{"compound": "KFePdF6", "space_group": "Pmmm", "method": "r²SCAN+U", "ΔHf [eV/atom]": -2.33}
{"compound": "LiMnF5", "space_group": "I-4", "method": "r²SCAN+U", "ΔHf [eV/atom]": -2.70}
{"compound": "BaCa2Bi2", "space_group": "P-3m1", "method": "DFT-PBE", "ΔHf [eV/atom]": -0.94}
{"compound": "RaBaPb", "space_group": "Pnma", "method": "r²SCAN+rVV10", "ΔHf [eV/atom]": -0.66}